| formula | case | method | remark | equilibrium charge state for E_F = E_VBM of a-Si₃N₄ [e] | stable charge state with the Fermi level at the conduction band minimum of a-Si₃N₄ [e] |
|---|---|---|---|---|---|
| dangling bond on a twofold-coordinated N atom (two Si neighbors) close to the SiO₂/Si₃N₄ interface | 6.0 Å into the a-Si₃N₄ from interface 2 | TASK | one site in one model; shallow levels aren't counted | 0.00 | -1 |